Ag3Pt13 [Amm2, orthorhombic], gold incorporated on the silver sublattice (AuAg) (next to 1 Ag and 11 Pt), 1 in 6 / OFR2 / density of states within about 0.4 eV of the Fermi level: 1.248 states/eV per atom
InNb3 [P4/mmm, tetragonal] / DFT-PBEsol / density of states within about 0.4 eV of the Fermi level: 0.655 states/eV per atom
TaMoS4 [R3m], Fe substituting for Ta, 1 in 4 / DFT-r2SCAN / density of states within about 0.4 eV of the Fermi level: 0.166 states/eV per atom
La6AsP2Se3 [C2/m] / DFT (LDA) / density of states within about 0.4 eV of the Fermi level: 0.354 states/eV per atom
ordered Hf0.5Ti0.5NbO4 [Pm, monoclinic], neutral vacancy on the niobium sublattice (VNb) (site 2 of 2), 24-atom cell / DFT-PBEsol / density of states within about 0.4 eV of the Fermi level: 0.601 states/eV per atom
Fe7Ni [I4/mmm, tetragonal], neutral vacancy on the iron sublattice (VFe) (site 1 of 3), 32-atom cell / r²SCAN+rVV10 / density of states within about 0.4 eV of the Fermi level: 0.544 states/eV per atom / spin polarisation near the Fermi level: -52.11 % / net spin moment of the cell: 77.59 μB / largest spin moment on one atom: 2.997 μB
MgCu3Zn2 [P63/mmc] / r²SCAN+D4 / density of states within about 0.4 eV of the Fermi level: 0.233 states/eV per atom
Mo5N8V3 [P-3m1, trigonal], neutral vacancy on the molybdenum sublattice (v(Mo)) (site 2 of 3), 32-atom cell / GAM / density of states within about 0.4 eV of the Fermi level: 0.484 states/eV per atom
GaIn2P2Sb [C2/m, monoclinic] / rMS-RPBEl / density of states within about 0.4 eV of the Fermi level: 0.408 states/eV per atom
Bi2Hf6V [P31m, trigonal] / OFR2 / density of states within about 0.4 eV of the Fermi level: 0.769 states/eV per atom
Ti4GaGe7 [C2] / DFT-r2SCAN / density of states within about 0.4 eV of the Fermi level: 0.273 states/eV per atom
CaCu2Zn2 [I4/mmm, tetragonal] / r²SCAN+D3(BJ) / density of states within about 0.4 eV of the Fermi level: 0.437 states/eV per atom
TiAl3N4 [I4/mmm], neutral Al vacancy (site 1 of 2), 40-atom cell / DFT-PBEsol / density of states within about 0.4 eV of the Fermi level: 0.206 states/eV per atom
Pd2SrZn [C2/m, monoclinic] / DFT-r2SCAN / density of states within about 0.4 eV of the Fermi level: 0.326 states/eV per atom
AgPt9V2 [P4/mmm, tetragonal], neutral silver antisite on the platinum site (Ag(Pt)) (site 3 of 4), 24-atom cell / DFT-PBEsol / density of states within about 0.4 eV of the Fermi level: 0.939 states/eV per atom / spin polarisation near the Fermi level: 29.41 % / net spin moment of the cell: 2.006 μB / largest spin moment on one atom: 0.803 μB
N4Sc3Ti2 [C2/m, monoclinic] / DFT-r2SCAN / density of states within about 0.4 eV of the Fermi level: 0.375 states/eV per atom
Y8As3Te4S [R-3m], Cl substituting for Te (site 2 of 2), 12.5% Cl / TM / density of states within about 0.4 eV of the Fermi level: 0.400 states/eV per atom
AtCs4O5 [I4, tetragonal] / DFT-r2SCAN (remark: doubtful: the average over energy may be far from the value at the Fermi level itself, and can even change the other way) / density of states within about 0.4 eV of the Fermi level: 0.274 states/eV per atom
Heusler AlCu2Ti, nickel incorporated on the aluminum sublattice (NiAl), 1 in 8 / DFT-r2SCAN / density of states within about 0.4 eV of the Fermi level: 0.389 states/eV per atom
In2MgRh [Cmcm, orthorhombic], neutral nitrogen interstitial (N(i)), 24-atom cell / DFT-r2SCAN / density of states within about 0.4 eV of the Fermi level: 0.351 states/eV per atom
LaCr2Si2C [P4/mmm], Mn substituting for Cr, 1 in 8 / DFT-r2SCAN / density of states within about 0.4 eV of the Fermi level: 0.504 states/eV per atom / spin polarisation near the Fermi level: -1.64 % / net spin moment of the cell: 9.389 μB / largest spin moment on one atom: 1.699 μB
NbRu4Y3 [P4/mmm, tetragonal] / HISS / density of states within about 0.4 eV of the Fermi level: 0.306 states/eV per atom
Al4LaNb2 [I4/mmm, tetragonal], neutral lanthanum antisite on the niobium site (LaNb), 28-atom cell / HISS / density of states within about 0.4 eV of the Fermi level: 0.444 states/eV per atom
Al2MoNi9 [P4/mmm, tetragonal], zinc incorporated on the nickel sublattice (ZnNi) (site 3 of 4), 1 in 36 / DFT-PBEsol (remark: doubtful: the average over energy may be far from the value at the Fermi level itself, and can even change the other way) / density of states within about 0.4 eV of the Fermi level: 0.643 states/eV per atom